Simulation summary

1. hexagonal BiHg3Se3SBr(11-20) (P63mc, No. 186): r2SCAN+rVV10 surface energy σ 0.45 J/m^2
2. triclinic Cu<sub>3</sub>GaO<sub>3</sub> (P-1, no. 2): DFT (r2SCAN) theoretical density 6.22 g/cm³, E<sub>hull</sub> (compound itself excluded from the hull) 140 meV/atom, atomization energy per atom 4.24 eV atom⁻¹